Computed values

crystal  space group  system  method  remark  (+/0) charge transition level above the VBM [eV]
rhombohedral LaAlO3  R-3c  Sr on La's site next to interstitial H, in its lowest form at each charge  HSEsol  not checked against measurements  0.09